Crystal	Symmetry	Functional	Density ρ [g/cm3]	Formation energy ΔEcp relative to the most competing phases [meV/atom]	Crystal binding energy relative to isolated atoms [eV per atom]	DOS at the Fermi level [per eV per atom]
MnFe2Ga3	P4/mmm	r2SCAN	7.85	31	3.64	0.41